monoclinic hafnium(IV) oxide, complex formed by Ti replacing Hf and Mg replacing Hf, most stable geometry for each charge state by DD-r²SCAN (remark: not checked against measurements) → lowest eigenvalue of the elastic dipole tensor in charge state 0 (positive for lattice expansion) -13.8 eV, second-largest principal component of the elastic dipole tensor for charge state 0 (positive if the defect expands the lattice) -7.4 eV, largest principal value of the elastic dipole tensor in charge state 0 (positive for lattice expansion) -2.8 eV
3C-carborundum (F-43m, cubic), complex formed by C on the Si site and Al replacing Si, most stable geometry for each charge state by r²SCAN (remark: not checked against measurements) → lowest diagonal component of the elastic dipole tensor in its principal axes, for charge state -1 and a Fermi level at the valence band edge (positive if it swells the crystal) -9.4 eV, intermediate principal value of the elastic dipole tensor (positive = expansive) for charge state -1, Fermi level at the VBM -8.6 eV, highest elastic dipole principal value for the defect with charge -1, Fermi level at the top of the valence band (expansion positive) -7.4 eV